DFT results

| Crystal | System | Theory | Remark | Result |
|---|---|---|---|---|
| amorphous In-Ga-Zn-O (In:Ga:Zn = 1:4:1) | O atom (neighbours Ga at 1.83 Å (which has 5 O), Ga at 1.93 Å (6 O), Zn at 2.10 Å (4 O), Ga at 2.12 Å (5 O); 3.88 Å from the defect) at an O vacancy (charge +2; the missing O was bonded to 1 In, 1 Ga and 1 Zn; nearest metals Zn at 2.2 Å, In at 2.4 Å, Ga at 2.7 Å, Ga at 3.2 Å and Ga at 3.8 Å), convolved with a 1 eV broadening function, energies calibrated on the observed peak of ZnO | r2SCAN with a full core hole | not checked against measurements; a learned potential made the glass | maximum cross-section σ_max of the 1st of 3 O K-edge absorption peaks 1.12 Mb; X-ray absorption cross-section σ at the 2nd of 3 O K-edge peaks 0.75 Mb; O K-edge XANES intensity at the top of peak 3 of 3 (as a cross section) 0.58 Mb |
| Ga2O3 in the amorphous phase | O atom (bonded to 3 Ga; 2.92 Å from the defect) at an O vacancy holding one H (charge -1; as H on metal; the missing O was bonded to 3 Ga; nearest metals Ga at 1.5 Å, Ga at 1.8 Å, Ga at 2.2 Å, Ga at 3.3 Å and Ga at 3.4 Å) | DFT-r2SCAN | such values missed their lab check; a learned potential made the glass; metals trap two of the electrons | ¹⁷O quadrupolar coupling constant C_Q 5.94 MHz; quadrupole asymmetry parameter η 0.24 |